First-principles data

rhombohedral V$_2$HfTa$_2$C$_5$ (space group R3m), B$_{\mathrm{C}}$ defect (next to 3 Hf and 3 Ta), 1 in every 20 substituted by r²SCAN+SOC → D(E) averaged from about 0.4 eV below to about 0.4 eV above E$_F$ 0.337 states/eV per atom
NbVO5 (space group P21/m) by DFT-r2SCAN → calculated band gap E$_g$ 2.1 eV
tetragonal Zr$_5$TaZn$_4$ (space group P4/mmm), (110) slab, 4.7 Å thick layer by r²SCAN+D3(BJ) → WF 3.7 eV
D022 HfGa$_3$ (space group I4/mmm), Sn$_{\mathrm{Ga}}$ defect (site 2 of 2), 1 in every 27 substituted by DFT-HSE06 → substitution energy E$_{sub}$ 0.3 eV
InGaAl4As6 (space group P3m1), Se substituting for As (site 1 of 6), 1 in 24 by DFT-r2SCAN → cell parameter a 4.062 angstrom, lattice constant c 20.04 angstrom, mean dopant-site bond length (CN = 4) 2.585 angstrom, relative variation of the volume per atom 0.510 %
rhombohedral Ti$_3$WRu$_4$ (space group R$\bar{3}$m), neutral V$_{\mathrm{Ru}}$ defect (next to 7 Ti and 1 W), 32 atoms/cell by DFT-HSE06 → D(E) averaged from about 0.4 eV below to about 0.4 eV above E$_F$ 0.437 states/eV per atom
Nb3In (space group Pm-3n), Zr substituting for In, 1 in 8 by DFT (LDA) → D(E) averaged from about 0.4 eV below to about 0.4 eV above E$_F$ 1.208 states/eV per atom
trigonal CdZn$_2$Se$_2$Te (space group P3m1), (11$\bar{2}$0) slab, 6.3 Å thick layer by HISS+SOC → calculated direct band gap 2.806 eV